Crystal  Space group  Case  Method  Remark  Highest zone-center phonon [cm-1]
LuSe4Ta  No. 13  -3% [010] uniaxial strain  r²SCAN  without LO-TO splitting  270